First-principles data

Calculations on Ir solute at the Σ17 (530)[001] symmetrical tilt GB in bcc Mo (solute on the Mo site 3.0 Å away from the interface plane, boundary area of 0.87 nm² per solute atom) with DFT (r2SCAN) (remark: this method missed its lab check) yield a segregation energy from substitutional solution in bulk molybdenum (negative when the solute is bound) of -0.57 eV.